Simulation summary

atomic Cl adsorbed on Ni-terminated δ-Ni2Si(100) (axes b < a < c) precovered with 22.9 Ni per nm² (slab area 1.05 × 10⁻¹⁴ cm² per cell) was studied in rev-vdW-DF2, where its shortest interfacial Cl–Ni bond, adsorbate Cl to surface Ni equals 2.20 Å.